Task: estimate the r2SCAN+rVV10 result for α-oxovanadium(IV) sulfate.
Answer: magnetization M 0.1 μB per atom

Task: estimate the HSE06 result for AlHTe in Pca2_1.
Answer: magnetization M 0.0 μB per atom

Q: What does r2SCAN give for Fr2TlAlF6 in Fm-3m?
A: The magnetization M is 0.0 μB per atom.

Q: What does r2SCAN give for K3NaS2 in P-4m2?
A: The magnetization M is 0.0 μB per atom.

Task: estimate the r2SCAN result for Ta3W5C7 in P4/mmm.
Answer: magnetization M 0.0 μB per atom

Q: What does PBE give for Hf2Pd2InSb in I-42d?
A: The magnetization M is 0.0 μB per atom.

Task: estimate the r2SCAN result for Mo4CrGeB2 in I4/mcm.
Answer: magnetization M 0.0 μB per atom

Task: estimate the r2SCAN result for NaLiTa2S4 in P-3m1.
Answer: magnetization M 0.0 μB per atom

Task: estimate the r2SCAN result for Zr2VH6 in I4/mmm.
Answer: magnetization M 0.2 μB per atom

Task: estimate the r2SCAN result for Mg2Ir5AlB2 in P4/mbm.
Answer: magnetization M 0.0 μB per atom

Task: estimate the r2SCAN result for Mn3Co5NiGe3 in Imm2.
Answer: magnetization M 1.3 μB per atom

Q: What does PBE give for scandium sesquioxide (Sc2O3) in C2/m?
A: The magnetization M is 0.0 μB per atom.

Q: What does r2SCAN+rVV10 give for Na3AsSe3 in P213?
A: The magnetization M is 0.0 μB per atom.

Task: estimate the r2SCAN result for Mn2Rh4AlGe in P4/mmm.
Answer: magnetization M 1.1 μB per atom

Task: estimate the r2SCAN result for Sc2ZrCl4 in P21/m.
Answer: magnetization M 0.0 μB per atom

Task: estimate the BEEF-vdW result for wurtzite BeO in P63mc.
Answer: magnetization M 0.0 μB per atom

Q: What does r2SCAN give for lanthanum tungsten nitride (LaWN3) in Cmcm?
A: The magnetization M is 0.0 μB per atom.

Q: What does r2SCAN give for BiCd2VO6 in Cmc2_1?
A: The magnetization M is 0.0 μB per atom.

Task: estimate the PBE result for BaRh4B4 in P4_2/n.
Answer: magnetization M 0.0 μB per atom

Task: estimate the r2SCAN result for lanthanum lutetium oxide (LaLuO3) in Pnma.
Answer: magnetization M 0.0 μB per atom

Q: What does r2SCAN give for PaIrIn in P-62m?
A: The magnetization M is 0.0 μB per atom.

Q: What does r2SCAN+D4 give for TiNbCl in P4/nmm?
A: The magnetization M is 0.0 μB per atom.

Q: What does r2SCAN+U+rVV10 give for RbVMoCl6 in P312?
A: The magnetization M is 0.0 μB per atom.

Q: What does PBEsol give for Mn4TaS8 in R-3m?
A: The magnetization M is 0.1 μB per atom.